formula, symmetry, method, result, lab value
rhombohedral Sc3BN, "R-3m, rhombohedral", r²SCAN, density 3.52 g/cm³; cohesive energy 5.72 eV/atom; Fermi-level density of states 0.577 per eV per atom, -
triclinic Ni9O10, "P-1, triclinic", r2SCAN+U, density 6.39 g/cm³; E_compound − E_competing phases 42 meV atom⁻¹, -
orthorhombic Pr5OsTl2, "Pbam, orthorhombic", r²SCAN, density 8.76 g/cm³; E_compound − E_competing phases 11 meV atom⁻¹; Fermi-level density of states 0.83 per eV per atom, -
triclinic Ag2Zn2GeSiTe6, "P1, triclinic", r²SCAN, density 5.62 g/cm³; E_compound − E_competing phases 88 meV atom⁻¹; cohesive energy 2.75 eV/atom, -
zinc-blende SiC, -, r2SCAN+rVV10, density 3.23 g/cm³; E_compound − E_competing phases -324 meV atom⁻¹; cohesive energy 6.59 eV/atom, "density = 3.2 g/cm³ (β, powder), cohesive energy = 6.34 eV per atom (β (cubic))"
orthorhombic LiNiSbO4, "Pmc2_1, orthorhombic", r2SCAN+U, density 5.61 g/cm³, -
monoclinic Cs4MgZn5Te8, "C2, monoclinic", r²SCAN, density 4.93 g/cm³; E_compound − E_competing phases 0 meV atom⁻¹; cohesive energy 2.59 eV/atom, -
pyrite-type MnTe2, -, r2SCAN+rVV10, density 6.28 g/cm³; E_compound − E_competing phases -17 meV atom⁻¹; cohesive energy 3.23 eV/atom, density = 6.15 g/cm³ (from lattice constant)
FeAlF5, Immm, r2SCAN+U, density 3.57 g/cm³; E_compound − E_competing phases 16 meV atom⁻¹, -
BiRh2AsTe2, P21, r2SCAN+rVV10, density 9.57 g/cm³; E_compound − E_competing phases 50 meV atom⁻¹; cohesive energy 4.17 eV/atom, -
monoclinic HfTi2B6, "C2/m, monoclinic", r2SCAN+rVV10, density 6.97 g/cm³; E_compound − E_competing phases 25 meV atom⁻¹; cohesive energy 7.13 eV/atom; Fermi-level density of states 0.12 per eV per atom, -
hexagonal La2NiP2, "P6_3/mmc, hexagonal", r²SCAN, density 5.89 g/cm³; E_compound − E_competing phases 30 meV atom⁻¹; cohesive energy 5.32 eV/atom; Fermi-level density of states 0.27 per eV per atom, -